{"formula": "Ta2Ru3In", "sg": "P4/mmm", "xc": "r²SCAN", "net spin moment [μ_B/atom]": 0.1}
{"formula": "CoIr3", "sg": "Cmmm", "xc": "r²SCAN", "net spin moment [μ_B/atom]": 0.0}
{"formula": "Ba5MgAg2", "sg": "I4/mcm, tetragonal", "xc": "r²SCAN", "net spin moment [μ_B/atom]": 0.0}
{"formula": "Rb2CdNp2Se6", "sg": "C2/m, monoclinic", "xc": "r2SCAN+rVV10", "net spin moment [μ_B/atom]": 0.0}
{"formula": "CoPd2", "sg": "Immm", "xc": "r²SCAN", "net spin moment [μ_B/atom]": 0.9}
{"formula": "Zr2N", "sg": "R-3m, rhombohedral", "xc": "r²SCAN", "net spin moment [μ_B/atom]": 0.0}
{"formula": "NiCo2O6", "sg": "Cmce", "xc": "r2SCAN+U+rVV10", "net spin moment [μ_B/atom]": 0.0}
{"formula": "KMgMnCl6", "sg": "C2/c", "xc": "r2SCAN+U+rVV10", "net spin moment [μ_B/atom]": 0.4}
{"formula": "SrYOsO6", "sg": "P-31c, trigonal", "xc": "r²SCAN", "net spin moment [μ_B/atom]": 0.1}
{"formula": "Y3FeZn", "sg": "C2/m, monoclinic", "xc": "r²SCAN", "net spin moment [μ_B/atom]": 0.1}
{"formula": "CaCu2F8", "sg": "I422, tetragonal", "xc": "r²SCAN", "net spin moment [μ_B/atom]": 0.0}
{"formula": "CuPuBr5", "sg": "C2/c, monoclinic", "xc": "r2SCAN+U+rVV10", "net spin moment [μ_B/atom]": 0.6}
{"formula": "TiFe4Sn", "sg": "F-43m, cubic", "xc": "r²SCAN", "net spin moment [μ_B/atom]": 1.3}
{"formula": "Tl3Ac2UTe6", "sg": "C2/m", "xc": "r2SCAN+rVV10", "net spin moment [μ_B/atom]": 0.0}
{"formula": "TiIn", "sg": "Pmma, orthorhombic", "xc": "r²SCAN", "net spin moment [μ_B/atom]": 0.0}
{"formula": "Rb2Cu3FeF12", "sg": "P1, triclinic", "xc": "r2SCAN+U", "net spin moment [μ_B/atom]": 0.0}
{"formula": "Ra2BiFeO6", "sg": "Fm-3m, cubic", "xc": "r2SCAN+U", "net spin moment [μ_B/atom]": 0.0}
{"formula": "GdTa3O9", "sg": "Pnma", "xc": "r²SCAN", "net spin moment [μ_B/atom]": 0.0}
{"formula": "Ba6As2SeS", "sg": "P21/c", "xc": "r2SCAN+rVV10", "net spin moment [μ_B/atom]": 0.0}
{"formula": "Mn5C2", "sg": "C2/c, monoclinic", "xc": "r²SCAN", "net spin moment [μ_B/atom]": 0.2}
{"formula": "LaCeSe2F2", "sg": "P4mm, tetragonal", "xc": "r²SCAN", "net spin moment [μ_B/atom]": 0.2}
{"formula": "Y3Mg2TiS8", "sg": "R-3m", "xc": "r²SCAN", "net spin moment [μ_B/atom]": 0.1}
{"formula": "AgMnTe3", "sg": "C2/c", "xc": "r2SCAN+rVV10", "net spin moment [μ_B/atom]": 0.8}
{"formula": "Mn6Si5", "sg": "Ibam, orthorhombic", "xc": "r²SCAN", "net spin moment [μ_B/atom]": 1.4}